Relaxed structures from a DFT study of the aqueous oxidation of the Si-Si bond of SiF3-Si(SiH3)(GeH3)2 (a cluster model of SiGe) by H2O2; 3 further explicit waters, multistep oxidation

They can include metastable forms and fragments. Learned potentials proposed many of the starting structures.

The reactants' complex (3 F, 2 Ge, 17 H, 5 O and 3 Si atoms, singlet), relaxed in B3LYP-D4 in a continuum of water:
30
pbc="F F F"
F 0.149 2.272 2.161
Si -1.264 1.749 1.596
F -1.904 0.785 2.712
F -2.179 3.079 1.794
Si -1.405 1.148 -0.638
Si -2.628 2.853 -1.686
Ge -2.599 -0.926 -0.767
Ge 0.799 0.985 -1.565
O 0.257 -0.35 1.389
O -0.117 -1.6 1.992
O 3.303 -1.778 -0.264
O 2.847 -0.16 1.936
O 0.954 -3.215 0.138
H -1.941 4.163 -1.534
H -2.756 2.555 -3.138
H -3.992 2.964 -1.105
H -3.466 -1.138 0.489
H -3.523 -0.897 -2.002
H -1.62 -2.104 -0.912
H 1.85 1.558 -0.598
H 1.134 -0.489 -1.863
H 0.862 1.78 -2.887
H 1.212 -0.23 1.669
H 0.221 -2.256 1.317
H 4.129 -2.269 -0.399
H 3.204 -1.222 -1.055
H 3.144 -0.752 1.206
H 3.104 -0.614 2.753
H 0.427 -3.141 -0.673
H 1.799 -2.75 -0.065

The products' complex (3 F, 2 Ge, 17 H, 5 O and 3 Si atoms, singlet), relaxed in B3LYP-D4 in a continuum of water:
30
pbc="F F F"
F 1.463 -1.605 1.924
Si 1.159 -1.857 0.285
F 0.868 -2.184 -1.375
F 2.651 -2.516 0.116
Si 0.513 0.696 -1.285
Si 1.596 0.039 -3.266
Ge -1.862 0.483 -1.509
Ge 1.078 2.979 -0.828
O 1.012 -0.212 0.033
O 0.544 1.148 2.418
O -0.163 -2.803 0.706
O -1.896 -2.022 2.582
O -1.878 0.466 2.471
H 1.768 1.228 -4.148
H 2.949 -0.496 -2.957
H 0.834 -0.979 -4.032
H -2.284 -1.001 -1.543
H -2.36 1.16 -2.803
H -2.605 1.152 -0.326
H 0.661 3.858 -2.025
H 2.598 3.149 -0.615
H 0.36 3.516 0.43
H 0.87 0.665 1.621
H 0.634 2.091 2.206
H -1.229 -2.36 1.922
H -0.645 -3.17 -0.05
H -1.887 -0.598 2.526
H -1.596 -2.335 3.45
H -2.276 0.72 1.616
H -0.878 0.786 2.454

An intermediate (3 F, 2 Ge, 17 H, 5 O and 3 Si atoms, singlet), relaxed in B3LYP-D4 in a continuum of water:
30
pbc="F F F"
F -0.18 0.256 3.612
Si -0.486 0.074 2.007
F -1.89 1.053 2.16
F 0.899 -0.984 1.906
Si 0.405 1.534 0.404
Si -0.26 3.733 0.852
Ge -0.523 0.945 -1.726
Ge 2.783 1.431 0.183
O 1.695 -2.305 -0.918
O 2.437 -2.438 0.302
O -0.801 -2.853 -0.301
O -1.442 -1.265 1.593
O -2.395 -2.402 -2.258
H -1.723 3.906 0.642
H 0.048 4.114 2.258
H 0.443 4.695 -0.041
H 0.155 -0.314 -2.306
H -2.038 0.656 -1.616
H -0.338 2.088 -2.749
H 3.33 2.708 -0.494
H 3.212 0.232 -0.693
H 3.483 1.286 1.551
H 1.885 -1.393 -1.218
H 1.883 -1.93 0.946
H 0.135 -2.616 -0.59
H -1.441 -2.667 -1.083
H -2.392 -1.071 1.553
H -1.055 -2.227 0.475
H -3.27 -2.8 -2.118
H -2.56 -1.446 -2.331

An intermediate (3 F, 2 Ge, 17 H, 5 O and 3 Si atoms, singlet), relaxed in B3LYP-D4 in a continuum of water:
30
pbc="F F F"
F 0.639 1.504 2.671
Si -0.013 0.785 1.351
F -1.281 1.913 1.327
F 1.171 -0.476 1.49
Si 0.663 1.279 -0.833
Si -0.327 3.263 -1.581
Ge -0.103 -0.496 -2.252
Ge 3.044 1.419 -1.002
O 2.322 -2.563 0.246
O 1.196 -3.429 0.029
O -3.725 -0.149 1.645
O -1.189 -0.432 1.712
O -0.687 -2.875 1.961
H -1.804 3.117 -1.672
H -0.028 4.394 -0.662
H 0.178 3.629 -2.933
H -1.489 -1.007 -1.804
H -0.219 -0.017 -3.715
H 0.874 -1.694 -2.238
H 3.707 0.09 -0.588
H 3.595 2.537 -0.09
H 3.472 1.739 -2.451
H 1.912 -1.776 0.678
H 0.875 -3.159 -0.854
H -4.031 0.12 0.764
H -0.045 -3.135 1.257
H -2.2 -0.259 1.687
H -4.053 0.541 2.244
H -0.97 -1.454 1.813
H -1.483 -3.408 1.8

An intermediate (3 F, 2 Ge, 17 H, 5 O and 3 Si atoms, singlet), relaxed in B3LYP-D4 in a continuum of water:
30
pbc="F F F"
F -0.285 0.701 2.713
Si 0.321 -0.654 1.976
F 1.853 -0.323 2.632
F 0.134 -1.949 2.961
Si 1.262 -0.745 -0.184
Si 3.326 -1.841 0.002
Ge -0.039 -1.932 -1.8
Ge 1.722 1.497 -0.89
O -2.396 -1.083 2.097
O -1.262 -0.966 1.177
O -2.412 0.902 -0.191
O -1.637 1.538 -2.564
O -1.787 2.732 1.488
H 3.881 -2.153 -1.344
H 3.182 -3.126 0.739
H 4.321 -1.003 0.722
H 0.691 -1.968 -3.162
H -1.435 -1.322 -2.029
H -0.236 -3.394 -1.339
H 0.514 2.428 -0.663
H 2.083 1.542 -2.391
H 2.915 2.068 -0.093
H -2.584 -2.037 2.047
H -1.905 0.12 0.22
H -2.222 1.695 0.432
H -0.901 2.17 -2.513
H -1.273 0.77 -3.034
H -2.054 1.119 -1.124
H -1.248 2.173 2.082
H -2.529 3.043 2.031

The products' complex (3 F, 2 Ge, 17 H, 5 O and 3 Si atoms, singlet), relaxed in B3LYP-D4 in a continuum of water:
30
pbc="F F F"
F -2.379 1.603 2.392
Si -1.05 1.413 1.454
F -1.906 2.184 0.178
F -0.24 0.726 2.794
Si 0.018 -1.338 0.605
Si 2.306 -0.799 0.551
Ge -0.476 -2.625 2.568
Ge -0.522 -2.614 -1.348
O 0.115 2.613 1.325
O 0.43 1.071 -2.708
O -2.025 0.987 -2.217
O 1.397 2.71 -1.078
O -0.912 0.037 0.551
H 2.687 -0.188 -0.751
H 3.105 -2.042 0.73
H 2.672 0.154 1.633
H 0.416 -2.234 3.766
H -0.274 -4.135 2.309
H -1.948 -2.407 2.981
H -2.045 -2.833 -1.474
H -0.036 -1.921 -2.641
H 0.157 -4 -1.281
H 0.857 1.726 -1.999
H 0.801 0.18 -2.572
H -2.083 1.412 -1.329
H -0.608 1.017 -2.529
H 0.932 2.696 -0.201
H 2.326 2.508 -0.882
H -2.53 1.557 -2.818
H 0.816 2.543 1.991
